{"formula": "nitrided-SiO2/Si(001)", "case": "Si dangling bond (backed by three Si, a centre of the Pb family) near the interface, 1.0 Å from interface 1 on the Si side", "xc": "HISS", "remark": "one site in one model; the same calculation in HSE06 failed its lab check", "disproportionation energy U_eff for 2 D^q → D^(q+1) + D^(q−1), q = 0 [eV]": 1.52}
{"formula": "interstitial molecular O2 in amorphous In2O3", "case": "next to a void, where at charge 0 it settles as molecular O2 in the triplet state, one O lacking metal bonds and the other forming a 2.54 Å bond to In", "xc": "r²SCAN", "remark": "a learned potential made the glass; not checked against measurements, and a related check on crystals missed; one site in one model; in a larger cell the conduction band may take its electrons", "effective Hubbard correlation energy U of the defect [eV]": 0.47}
{"formula": "N on O's site in amorphous In-Ga-Zn oxide (In:Ga:Zn = 5:1:6)", "case": "at an O site originally bonded to Ga at 1.83 Å, Zn at 1.90 Å, In at 2.20 Å", "xc": "HISS", "remark": "a learned potential made the glass; not checked against measurements, and a related check on crystals missed; a single hole may be bound too weakly; one site in one model", "effective Hubbard correlation energy U of the defect [eV]": 0.74}
{"formula": "interstitial O2 molecule in a-InZnO with In:Zn = 1:2", "case": "at a site beside a void where it rests at charge 0 as a triplet O2 molecule, with O bonded to In at 2.52 Å, In at 2.55 Å, and O bonded to Zn at 2.49 Å", "xc": "HISS", "remark": "a learned potential made the glass; not checked against measurements, and a related check on crystals missed; one site in one model; includes a lasting rearrangement of the glass", "effective Hubbard correlation energy U of the defect [eV]": -0.01}
{"formula": "interstitial H near the interface of amorphous Al2O3 on β-Ga2O3(-201)", "case": "distance to interface 2 = 1.2 Å, in a-Al2O3, CN(O) = 1 at q = +1, CN(Ga) = 1 at q = -1", "xc": "HSE", "remark": "one site in one model; this method missed its lab check", "disproportionation energy U_eff for 2 D^q → D^(q+1) + D^(q−1), q = 0 [eV]": -3.66}
{"formula": "interstitial O in amorphous In-Ga-Zn oxide (In:Ga:Zn = 3:1:1)", "case": "at a site where it rests at charge 0 as a peroxide ion, with O bonded to In at 2.26 Å, In at 2.29 Å, In at 2.31 Å, and O bonded to In at 2.27 Å, In at 2.28 Å", "xc": "DD-PBE0", "remark": "a learned potential made the glass; not checked against measurements, and a related check on crystals missed; a single hole may be bound too weakly; one site in one model", "effective Hubbard correlation energy U of the defect [eV]": -0.40}
{"formula": "oxygen interstitial defect in amorphous In-Ga-Zn oxide of metal composition In:Ga:Zn = 4:1:1", "case": "site with a peroxo group for q = 0, binding Zn (2.01 Å) and two In (2.21, 2.65 Å) through one O, and two In (2.20, 2.26 Å) through the other", "xc": "HSE06 (relaxed in HSE06)", "remark": "a learned potential made the glass; not checked against measurements, and a related check on crystals missed; one site in one model; includes a lasting rearrangement of the glass", "effective Hubbard correlation energy U of the defect [eV]": -0.88}
{"formula": "an interstitial O2 molecule in amorphous Ga-Zn oxide (Ga:Zn = 1:5)", "case": "at a site beside a void where it rests at charge 0 as a triplet O2 molecule, with O bonded to Zn at 2.44 Å, and O bonded to Zn at 2.40 Å", "xc": "HISS", "remark": "a learned potential made the glass; not checked against measurements, and a related check on crystals missed; one site in one model", "effective Hubbard correlation energy U of the defect [eV]": 0.24}
{"formula": "interstitial H near the interface of nitrided SiO2 on the polar faces of 4H-SiC", "case": "1.0 Å into the amorphous SiO2 from interface 2, the C face, (000-1), of 4H-SiC against nitrided SiO2, bonded to 1 O at charge +1, bonded to 1 O at charge -1", "xc": "r²SCAN", "remark": "one site in one model; the H stays a proton, with its electrons on the stack's own atoms; the same calculation in HSE06 missed its lab check", "disproportionation energy U_eff for 2 D^q → D^(q+1) + D^(q−1), q = 0 [eV]": 0.83}
{"formula": "an N vacancy near the interface of Si3N4 on the polar faces of GaN", "case": "6.0 Å into the GaN from interface 2, the N face, (000-1), of GaN against Si3N4, at a site bonded to 4 Ga", "xc": "HISS", "remark": "one site in one model; the same calculation in HSE06 missed its lab check", "disproportionation energy U_eff for 2 D^q → D^(q+1) + D^(q−1), q = +2 [eV]": -0.03, "disproportionation energy U_eff for 2 D^q → D^(q+1) + D^(q−1), q = +1 [eV]": 2.78, "disproportionation energy U_eff for 2 D^q → D^(q+1) + D^(q−1), q = 0 [eV]": 0.08}
{"formula": "N occupying the oxygen site in a-InGaZnO4", "case": "averaged over sites", "xc": "r²SCAN", "remark": "a learned potential made the glass; not checked against measurements, and a related check on crystals missed; a single hole may be bound too weakly", "effective Hubbard correlation energy U of the defect [eV]": 0.43}
{"formula": "Se vacancy near the interface of amorphous HfO2 on monolayer WSe2", "case": "1.6 Å inside the 1L-WSe2 from interface 2, site with 3 bonds to W", "xc": "HISS", "remark": "one site in one model; the same calculation in HSE06 missed its lab check", "disproportionation energy U_eff for 2 D^q → D^(q+1) + D^(q−1), q = -1 [eV]": 0.66}
{"formula": "oxygen interstitial defect in a-In-Ga-O, In/Ga = 2/1", "case": "site optimized at q = 0 to a peroxide unit, with In neighbors 2.10 and 2.12 Å from one O and 2.27 and 2.33 Å from the other", "xc": "HSE06 (relaxed in HSE06)", "remark": "a learned potential made the glass; not checked against measurements, and a related check on crystals missed; one site in one model", "effective Hubbard correlation energy U of the defect [eV]": -0.97}
{"formula": "V_O defect in the interface region of HfO2 on GaN(0001)", "case": "Ga-face (0001) GaN/a-HfO2 interface 1, site 2.5 Å into the HfO2, bonded to 3 Hf", "xc": "r²SCAN", "remark": "one site in one model; the defect moves or rebonds away from this site; a lower structure may be missing; the same calculation in HSE06 missed its lab check", "disproportionation energy U_eff for 2 D^q → D^(q+1) + D^(q−1), q = +1 [eV]": -0.95}
{"formula": "an O vacancy near the interface of GeO2 on Ge(001)", "case": "0.1 Å into the amorphous GeO2 from interface 2, at a site bonded to 2 Ge", "xc": "HSE", "remark": "one site in one model; this method missed its lab check", "disproportionation energy U_eff for 2 D^q → D^(q+1) + D^(q−1), q = -1 [eV]": -1.27}
{"formula": "interstitial oxygen near the interface between amorphous Al2O3 and the underlying amorphous InGaZn4O7", "case": "0.3 Å into the amorphous Al2O3 from interface 2, bonded to 1 Al + 1 O at charge 0, bonded to 2 Al + 1 Ga at charge -2", "xc": "HISS", "remark": "one site in one model; not converged with the cell's size; the same calculation in HSE06 missed its lab check", "disproportionation energy U_eff for 2 D^q → D^(q+1) + D^(q−1), q = -1 [eV]": -0.56}
{"formula": "peroxide center from intrinsic hole trapping (q = +2) in amorphous indium-gallium-zinc oxide with a metal atom ratio of 1:4:1", "case": "within a few Å of a VBM O site, initial bond lengths: O–Ga 1.82 and 1.91 Å, O–In 2.10 Å", "xc": "DD-PBE0", "remark": "a learned potential made the glass; not checked against measurements, and a related check on crystals missed; a single hole may be bound too weakly; one site in one model; includes a lasting rearrangement of the glass", "effective Hubbard correlation energy U of the defect [eV]": -1.07}
{"formula": "interstitial O2 molecule in a-InGaO with In:Ga = 3:1", "case": "void-adjacent site, q = 0 geometry: triplet O2, d(O–In) = 2.64 Å, no metal bond on the second O", "xc": "HSE06 (relaxed in HSE06)", "remark": "a learned potential made the glass; not checked against measurements, and a related check on crystals missed; one site in one model", "effective Hubbard correlation energy U of the defect [eV]": 0.37}
{"formula": "interstitial O2 molecule in a-InGaO with In:Ga = 1:1", "case": "next to a void, where at charge 0 it settles as molecular O2 in the triplet state, one O lacking metal bonds and the other forming a 2.44 Å bond to In", "xc": "DD-PBE0", "remark": "a learned potential made the glass; not checked against measurements, and a related check on crystals missed; one site in one model", "effective Hubbard correlation energy U of the defect [eV]": 0.66}
{"formula": "substitutional N at the O site in a-InGaZnO with In:Ga:Zn = 1:1:2", "case": "in place of an O atom that had two Ga neighbors at 1.86 and 1.88 Å and one Zn neighbor at 1.99 Å", "xc": "r²SCAN", "remark": "a learned potential made the glass; not checked against measurements, and a related check on crystals missed; a single hole may be bound too weakly; one site in one model; includes a lasting rearrangement of the glass; the holes would rather be in the valence band", "effective Hubbard correlation energy U of the defect [eV]": 0.99}
{"formula": "oxygen interstitial defect in a-In-Zn-O, In/Zn = 5/1", "case": "site geometry at q = 0: peroxide, O(1)–In 2.13, 2.21 Å, O(2)–In 2.14, 2.33, 2.63 Å", "xc": "HSE", "remark": "a learned potential made the glass; not checked against measurements, and a related check on crystals missed; a single hole may be bound too weakly; one site in one model", "effective Hubbard correlation energy U of the defect [eV]": -0.99}
{"formula": "nitrogen substituting for oxygen in amorphous indium gallium oxide with In:Ga = 1:5", "case": "O site, d(O–Ga) = 1.91, 2.06, 2.07 Å and d(O–In) = 2.33 Å in the defect-free cell", "xc": "DD-PBE0", "remark": "a learned potential made the glass; not checked against measurements, and a related check on crystals missed; a single hole may be bound too weakly; one site in one model", "effective Hubbard correlation energy U of the defect [eV]": -0.50}
{"formula": "an O vacancy near the interface of HfO2 on Si(001)", "case": "2.6 Å into the amorphous HfO2 from interface 2, the lower (001) face of Si against HfO2, at a site bonded to 3 Hf", "xc": "r²SCAN", "remark": "one site in one model; a lower structure may be missing; the same calculation in HSE06 missed its lab check", "disproportionation energy U_eff for 2 D^q → D^(q+1) + D^(q−1), q = +1 [eV]": 0.29}
{"formula": "interstitial molecular O2 in amorphous In-Ga-Zn-O with In:Ga:Zn of 2:1:1", "case": "mean over sites next to voids", "xc": "HISS", "remark": "a learned potential made the glass; not checked against measurements, and a related check on crystals missed", "effective Hubbard correlation energy U of the defect [eV]": 0.19}
{"formula": "interstitial O in amorphous In-Ga oxide (In:Ga = 1:2)", "case": "at a site where it rests at charge 0 as a peroxide ion, with O bonded to Ga at 1.91 Å, Ga at 1.94 Å, and O bonded to Ga at 1.99 Å, Ga at 2.03 Å", "xc": "HSE", "remark": "a learned potential made the glass; not checked against measurements, and a related check on crystals missed; a single hole may be bound too weakly; one site in one model", "effective Hubbard correlation energy U of the defect [eV]": -0.92}
{"formula": "self-trapped holes (peroxide, charge state +2) in amorphous Ga-Zn-O (Ga:Zn = 5:1)", "case": "on atoms within a few Å of an O site at the top of the valence band, originally bonded to Ga at 1.75 Å, Ga at 1.79 Å", "xc": "HSE06 (relaxed in HSE06)", "remark": "a learned potential made the glass; not checked against measurements, and a related check on crystals missed; one site in one model", "effective Hubbard correlation energy U of the defect [eV]": -0.34}
{"formula": "interstitial molecular O2 in amorphous In-Ga-Zn-O with In:Ga:Zn of 1:3:2", "case": "at a site beside a void where it rests at charge 0 as a triplet O2 molecule, with O bonded to In at 2.39 Å, and O bonded to Zn at 2.41 Å", "xc": "DD-PBE0", "remark": "a learned potential made the glass; not checked against measurements, and a related check on crystals missed; one site in one model", "effective Hubbard correlation energy U of the defect [eV]": 0.44}
{"formula": "oxygen interstitial defect in amorphous In-Ga-Zn oxide of metal composition In:Ga:Zn = 10:1:1", "case": "site optimized at q = 0 to a peroxide unit, with In neighbors 2.18 and 2.26 Å from one O and 2.16 and 2.22 Å from the other", "xc": "DD-PBE0", "remark": "a learned potential made the glass; not checked against measurements, and a related check on crystals missed; a single hole may be bound too weakly; one site in one model", "effective Hubbard correlation energy U of the defect [eV]": -0.64}
{"formula": "a regular Si atom (as a self-trapping site) near the interface of monoclinic HfO2(001) on amorphous SiO2", "case": "0.6 Å into the amorphous SiO2 from interface 1, at a site bonded to 4 O", "xc": "r²SCAN", "remark": "one site in one model; includes a wider rearrangement of the stack; the carrier is trapped on other atoms nearby; the same calculation in HSE06 missed its lab check", "disproportionation energy U_eff for 2 D^q → D^(q+1) + D^(q−1), q = -1 [eV]": -0.91}
{"formula": "nitrogen substituting for oxygen in amorphous indium zinc oxide with In:Zn = 2:1", "case": "site: O, original bonds: O–In 2.09 Å, O–In 2.09 Å, O–In 2.12 Å", "xc": "HSE06 (relaxed in HSE06)", "remark": "a learned potential made the glass; not checked against measurements, and a related check on crystals missed; one site in one model; includes a lasting rearrangement of the glass", "effective Hubbard correlation energy U of the defect [eV]": -0.30}
{"formula": "oxygen interstitial defect in amorphous In-Ga-Zn oxide of metal composition In:Ga:Zn = 2:1:2", "case": "site giving a peroxo group in the 0 state, bound through one O to two Zn at 1.94 and 1.95 Å and through the other to Ga at 1.90 Å and Zn at 2.10 Å", "xc": "DD-PBE0", "remark": "a learned potential made the glass; not checked against measurements, and a related check on crystals missed; a single hole may be bound too weakly; one site in one model", "effective Hubbard correlation energy U of the defect [eV]": -1.28}
{"formula": "Ga-vacancy defect near the interface of a pseudomorphically strained Al0.5Ga0.5N epilayer on GaN(0001)", "case": "6.0 Å into Al0.5Ga0.5N from interface 2, N-face GaN (000-1) / Al0.5Ga0.5N, 4-fold N coordination", "xc": "r²SCAN", "remark": "one site in one model; a broken-symmetry spin state; the same calculation in HSE06 missed its lab check", "disproportionation energy U_eff for 2 D^q → D^(q+1) + D^(q−1), q = 0 [eV]": 0.91}